PET-MAD-S 1.6 (machine-learned potential) run on platinum trifluoride (PtF₃) (P321) finished: volume = 16 Å3/atom
HSE06 run on Ba2Cu2O3, (100) film, about 13 Å thick (on the ordered crystal's own axes), with Pb for the outermost Ba finished: calculated minimum direct band gap = 2.099 eV
HSE06 run on Sc₅Al₃ (C2/m), aluminum-site zinc (Zn_{Al}) (next to 12 Sc), 1 out of 12 finished: density of states N(E) averaged over approximately EF ± 0.4 eV = 0.647 states/eV per atom
r2SCAN run on (1 0 0) Rh₄Ni₅ surface (I4/mmm), 11.6 Å thin film finished: net magnetic moment μ = 1.0 μB/atom